First-principles data

| compound | space group | functional | θ_D from elastic constants [K] |
|---|---|---|---|
| Ta₃MoAs₃P | Cm | PBEsol | 406.5 |